pyrochlore dysprosium stannate by r2SCAN => weighted surface energy γ̄ (Wulff shape) 1.45 J m⁻², degree of flatness of the equilibrium particle shape 1, elongation of the Wulff polyhedron 1, degree of sphericity of the equilibrium crystal habit 0.90, formation energy of a 5 nm nanoparticle -2.716 eV/atom
monoclinic V3Ni9Cu3Zn(001) surface [P2_1/m, No. 11], slab: large by r2SCAN => Ead of H using r²SCAN -0.54 eV, Ead of S using r²SCAN -1.30 eV, r²SCAN adsorption energy difference ΔE_H* − ΔE_S* 0.76 eV
ZrCuSiAs-type LaZnAsO [P4/nmm] by HSE06 => magnetization M 0.0 Bohr magnetons per atom
triclinic VMoAs22Te12Se24 [P1, No. 1] by r²SCAN+rVV10 => formation energy -0.1 eV/atom
monoclinic KNbO2 [Cm, No. 8] by HSE06 => computed electronic band gap 1.9 eV
Gd8OsTa7O32 [C2] by r2SCAN => formation energy -3.3 eV/atom
NaCl-type praseodymium(II) oxide by r2SCAN => formation energy -2.9 eV/atom
monoclinic CsInS2 [C2, No. 5] by r²SCAN+rVV10 => atomic volume 31 A^3/atom
trigonal KNa2Cu2AgP2 [P-3m1, No. 164] by r2SCAN => G 21 GPa, modulus of elasticity in tension 54 GPa
triclinic RuSb32O47 [P1, No. 1] by r²SCANh => atomic volume 17 A^3/atom
orthorhombic CsSc6Te8 [Pmma, No. 51] by r2SCAN => K0 31 GPa
LiMgNiO3 [Cm] by r²SCAN+U => formation energy -2.0 eV/atom
tetragonal Ti3WSi4As4 [P4mm, No. 99] by r2SCAN => K0 148 GPa
tetragonal indium antimonate [I4_1md, No. 109] by r2SCAN => K0 187 GPa
trigonal Ir3Si2 [P-3m1, No. 164] by r2SCAN => K0 264 GPa
trigonal KTi13Ta3C11O8 [P3m1, No. 156] by r2SCAN => K0 90 GPa